[HSE06] F_S–V_S complex with both defects in the same S plane of free-standing monolayer 2H-WS2: stable charge state at midgap Fermi level = 0.00 e, upper end of the range of stable charges = 1 e, minimum stable charge state = -1 e
[HSE06] Ni on W's site beside an adatom of H in free-standing monolayer 2H-WSe2: stable charge state at midgap Fermi level = 0.00 e, upper end of the range of stable charges = 1 e, minimum stable charge state = -1 e
[dielectric-dependent range-separated hybrid r2SCAN] an adatom of Sn on free-standing monolayer 1T-HfS2: stable charge state at midgap Fermi level = 2 e, upper end of the range of stable charges = 2 e, minimum stable charge state = -1 e
[dielectric-dependent range-separated hybrid r2SCAN] F on S's site in free-standing monolayer PdS2 (pentagonal): stable charge state at midgap Fermi level = 0.00 e, upper end of the range of stable charges = 0.00 e, minimum stable charge state = -1 e